Calculated properties

| Formula | Space group | System | Theory | Remark | Formation energy [eV] |
|---|---|---|---|---|---|
| NbWAl6 | P4/mmm | neutral Nb-on-Al antisite (next to 8 Al, 2 Nb and 2 W), 32-atom cell, from the pure elements | r²SCAN | - | 1.1 |
| B2 NiAl | - | neutral missing aluminum atom, 32-atom cell, Ni-rich | MACE-MPA-0 (machine-learned potential) | - | 1.1 |
| Ti2CN | P4/mmm | neutral Ti vacancy (next to 4 C and 2 N), under +1% of biaxial strain in the (001) plane, 32-atom cell, from the pure elements | GGA-PBEsol | - | 6.8 |
| ordered Si0.5Ge0.5 | P3m1, trigonal | neutral missing germanium atom (site 1 of 3), under +1.5% of biaxial strain in the (0001) plane ({111} on the underlying cubic axes), 24-atom cell, Ge-rich | GGA-PBE | doubtful: it includes the strain energy of another functional's geometry | 3.0 |
| SnC | P63mc, hexagonal | neutral missing carbon atom (site 2 of 2), under +0.8% of biaxial strain in the (0001) plane, 32-atom cell, C-rich | GGA-PBE | doubtful: it includes the strain energy of another functional's geometry | 0.1 |
| VBC | P-6m2, hexagonal | neutral missing carbon atom, 36-atom cell, from the pure elements | PET-OMat-S (machine-learned potential) | - | -0.4 |
| MnBi2Se2Te2 | P1, triclinic | neutral native tellurium interstitial, 28-atom cell, from the pure elements | DFT-LDA | doubtful: it includes the strain energy of another functional's geometry | 0.9 |
| Ru2PSb | Pmn21 | neutral P interstitial, 32-atom cell, from the pure elements | MACE-MPA-0 (machine-learned potential) | - | 1.5 |
| Mg2PCl | P3m1, trigonal | neutral missing chlorine atom, 36-atom cell, from the pure elements | MACE-MPA-0 (machine-learned potential) | - | 3.8 |
| Ta2F | Fmmm, orthorhombic | neutral missing tantalum atom, 36-atom cell, Ta-rich | PET-OMat-S (machine-learned potential) | - | 1.6 |
| Ti5CN4 | R-3m, rhombohedral | neutral missing nitrogen atom (site 1 of 2), 40-atom cell, from the pure elements | MACE-MPA-0 (machine-learned potential) | - | 2.9 |
| FeCoB2 | Pmn21, orthorhombic | neutral antisite cobalt on the boron sublattice (site 2 of 2), 32-atom cell, from the pure elements | MACE-MPA-0 (machine-learned potential) | - | 2.9 |
| beta-Ge3N4 | - | neutral missing germanium atom, 28-atom cell, N-rich | MACE-MPA-0 (machine-learned potential) | - | 8.4 |
| Pt2Al3 | P-3m1, trigonal | neutral missing aluminum atom (6-fold site), 45-atom cell, Al-rich | r²SCAN | doubtful | 2.4 |
| Pb2SSe | R-3m | neutral S vacancy, 28-atom cell, from the pure elements | SevenNet-l3i5 (machine-learned potential) | - | 1.7 |
| NiP3 | Im-3 | neutral Ni vacancy, 32-atom cell, Ni-rich | GGA-PBEsol | - | 2.9 |
| SnGe | P3m1 | neutral Sn-on-Ge antisite (site 1 of 3), 24-atom cell, Ge-rich | RPBE | doubtful: it includes the strain energy of another functional's geometry | 0.2 |
| Bi3Sb3SeTe8 | P1, triclinic | neutral antisite selenium on the tellurium sublattice (site 1 of 8), 30-atom cell, from the pure elements | PET-MAD-S 1.6+D3(BJ) (machine-learned potential) | - | -0.2 |
| rock-salt SnSe | Fm-3m, cubic | neutral hydrogen interstitial, 32-atom cell, Se-rich | MACE-MPA-0 (machine-learned potential) | - | 1.0 |
| beta1-Ni3Si | - | neutral missing nickel atom, 32-atom cell, Si-rich | DFT-LDA | doubtful: it includes the strain energy of another functional's geometry | 1.4 |
| Pd5CdAs | P4/mmm, tetragonal | neutral native cadmium interstitial, 28-atom cell, from the pure elements | GGA-PBEsol | doubtful: it includes the strain energy of another functional's geometry | 0.4 |
| Rb2SnO2 | P212121, orthorhombic | neutral missing oxygen atom (4-fold site), 40-atom cell, from the pure elements | r²SCAN | - | 4.1 |
| YSc2N3 | P-3m1 | neutral H interstitial, 24-atom cell, from the pure elements | PET-OMAD-S (machine-learned potential) | - | 0.5 |
| ordered KTa0.5Nb0.5O3 | Fm-3m, cubic | neutral missing oxygen atom, 30-atom cell, from the pure elements | BLYP | doubtful: it includes the strain energy of another functional's geometry | 5.8 |
| SnSi2Ge3 | P3m1, trigonal | neutral antisite silicon on the germanium sublattice (next to 1 Si and 3 Sn), 24-atom cell, from the pure elements | GGA-PBE | doubtful: it includes the strain energy of another functional's geometry | 0.0 |
| WSSe | - | neutral missing selenium atom (site 3 of 3) in a sheet, 27-atom cell, from the pure elements | GGA-PBE | - | 2.5 |
| NbSi3C4 | P3m1, trigonal | neutral lithium interstitial, 32-atom cell, from the pure elements | PET-MAD-S 1.6 (machine-learned potential) | - | 0.8 |
| YScSiO5 | C2, monoclinic | neutral missing oxygen atom (site 9 of 10), 32-atom cell, from the pure elements | MACE-MPA-0 (machine-learned potential) | - | 6.2 |
| ordered Ga0.75Al0.25As | Amm2, orthorhombic | neutral antisite arsenic on the aluminum sublattice, 32-atom cell, from the pure elements | GGA-PBE | - | 2.2 |
| GeSi2O6 | C2, monoclinic | neutral antisite germanium on the silicon sublattice, 36-atom cell, from the pure elements | SevenNet-0 (machine-learned potential) | - | 3.6 |
| PtSiS | P213, cubic | neutral missing silicon atom, 24-atom cell, from the pure elements | GGA-PBE | - | 3.7 |
| Hf2NbMoN4 | P-6m2, hexagonal | neutral missing molybdenum atom, 32-atom cell, from the pure elements | GGA-PBE | doubtful: it includes the strain energy of another functional's geometry | -0.1 |